When Na2CaMgBi2 intermetallic (Pmc21, no. 26) is calculated with r2SCAN+rVV10, the electron mass (along c) is 0.067 m_e, the electron mass (along a) is 0.081 m_e and the electron mass (along b) is 0.085 m_e.

We ran r2SCAN+rVV10 on C16H24N2NiO14S2 (P-1) and found that its electron mass (at 13° from the normal to the bc plane) is 3.9 m_e and its electron mass (at 4° from b) is 7.6 m_e.